Crystal, Case, Functional, Ligand O–Al Wiberg bond order, Al–OH Wiberg bond index, Lowest Al–OH2 Wiberg bond index, Largest Al–water Wiberg bond order
[Al(H₃SiO₄)(OH)(H₂O)₄]+ in water, "octahedral, singlet, ligand bound by 1 O, protonated at O ×3; ligand, in any protonation state: silicate", ωB97M-V/SMD//B3LYP-D4 with no outer waters, 0.49, 0.58, 0.32, 0.33